Randomly placed interstitial H atoms in WSi2 in I4/mmm (12.2 per 100 lattice sites) was studied in GGA-PBEsol, where its d_min(H–H) equals 2.10 angstrom, its d_min(H–W) equals 1.83 angstrom, its d_min(H–Si) equals 1.68 angstrom, its d_min(W–W) equals 3.16 angstrom, its d_min(W–Si) equals 2.49 angstrom and its d_min(Si–Si) equals 2.44 angstrom.